{"compound": "BaZnO2", "space_group": "Cmcm", "system": "at 10 GPa", "method": "HSE06 hybrid DFT", "calculated band gap [eV]": 4.2}
{"compound": "tetragonal Sc8Zr2LiZn", "space_group": "I4/mmm", "method": "DFT (PBEsol)", "bulk modulus [GPa]": 63}
{"compound": "rhombohedral Ga3AlAs2Sb2", "space_group": "R3m", "method": "DFT (PBEsol)", "remark": "without LO-TO splitting", "highest zone-center phonon frequency [cm-1]": 355}
{"compound": "Co2Fe", "space_group": "C2/c", "system": "+2.4% uniaxial strain along [010]", "method": "DFT (PBEsol)", "density of states within about 0.2 eV of the Fermi level [states/eV per atom]": 1.089, "spin polarisation near the Fermi level [%]": -48.19, "largest spin moment on one atom [μB]": 2.542, "energy relative to the unstrained cell [meV/atom]": 2.978, "uniaxial stress, positive in tension [GPa]": 3.879}